{"formula": "PbCuF4", "sg": "C2/m", "case": "(010) surface, 5.7 Å film", "xc": "PBEsol", "mean NN distance [Å]": 1.973, "film thickness (nucleus to nucleus) [Å]": 4.729, "smallest interatomic separation [Å]": 1.860}